DFT results

Compound, Symmetry, System, expt., Theory, Calculated electronic band gap [eV]
ordered Ga0.75Al0.25N, "Pmn2_1, #31", -, "Ga0.75Al0.25N (alloy, amorphous): optical gap 4.1 eV (film, from transmission cutoff near 300 nm, UV-visible transmission)", hybrid DFT (HSE06), 3.82
SnPdS3, "Pbam, #55", -, -, r2SCAN+rVV10, 1.43
AgRbF4, "I4/mcm, #140", -, -, DFT (r2SCAN), 2.31
ordered RhCd0.5Zn0.5, "Fm-3m, #225", -, -, hybrid DFT (HSE06), 0.00
MgSb2S4, "Cmc2_1, #36", -, -, hybrid DFT (HSE06), 2.17
SnHfSe3, "Pnma, #62", -, -, G0W0 with spin-orbit coupling, 1.80
Fe3Sr2PoO6, "Fmm2, #42", -, -, hybrid DFT (HSE06), 2.28
BiPt2KFr3Sb3, "Pm, #6", -, -, G0W0 with spin-orbit coupling, 1.04
IrNa4O4, "I4/m, #87", -, -, hybrid DFT (HSE06), 2.39
Sn3TiSb5, "P-43n, #218", -, -, DFT (PBEsol), 0.00
Tc2TiO6, "Pbcn, #60", nonmagnetic calculation, -, r2SCAN+U, 0.00
WIn3N5, "P-1, #2", -, -, DFT (r2SCAN), 1.77